First-principles data

With a dielectric-dependent hybrid + spin-orbit coupling, we obtain for the β-Ga2O3–β-Al0.75In0.5Ga0.75O3 heterointerface on a (001) β-Ga2O3 substrate a conduction-band edge of the second layer above that of the first layer of 0.061 eV, a computed energy gap of the first layer of 5.041 eV and a computed energy gap of the second layer of 4.990 eV. Calculations on a-ZrO2 covered by largely disordered TlZn, with 2 O/nm² at the interface with r2SCAN (remark: a learned potential made the glass) yield a work function of the metal surface exposed by separating the interface of 4.679 eV and an ideal work of separation with unrelaxed surfaces of 1.961 J/m². Calculations on a-ZrO2 covered by crystalline Cu, with 4.5 O/nm² at the interface with r2SCAN with HSE06 band edges (remark: a learned potential made the glass; doubtful) yield a hole Schottky barrier of 2.372 eV. With r2SCAN+rVV10, we obtain for Ta2Se3(10-1) deposited on Hf3Ge2(100) a work of separation W_sep of 1.56 J/m², a minimum distance across the interface d_min of 2.57 angstrom and a Φ(film) − Φ(substrate) of 1.11 eV.